crystal & symmetry & functional & K$_{0}$ [GPa] \\
\hline
norbergite-type Al$_{3}$BO$_{6}$ & - & r2SCAN meta-GGA & 230 \\
Ti$_{11}$GeSi$_{4}$ & I422 & r2SCAN meta-GGA & 143 \\
Gd$_{6}$O(CO$_{3}$)$_{6}$(OH)$_{4}$ & P3 & r2SCAN meta-GGA & 106 \\
Na$_{2}$Ge$_{2}$O$_{5}$ & Ima2 & r2SCAN meta-GGA & 130 \\